Calculated properties

Formula & Space group & Case & Theory & Result \\
\hline
TaNb3Co4Ge4 & P-43m & - & DFT (LDA) & mean electronic dielectric constant ε$_{∞}$ 21.59; mean long-wavelength refractive index 4.646; refractive index difference n$_{e}$ − n$_{o}$ 0.000 \\
ordered Ga$_{0.5}$Al$_{0.5}$N & R$\bar{3}$m & ε = +2.25% along [0001], all other strain components zero & MACE-MPA-0 (machine-learned potential) & E(ε) − E(0) 7.130 meV/atom; uniaxial stress σ (positive in tension) 11.15 GPa \\